Calculated properties

[hybrid DFT (HSE06)] zinc aluminum selenide [I-42m] (remark: doubtful: it includes the strain energy of another functional's geometry): energy relative to the P-42m phase = -0.75 meV atom⁻¹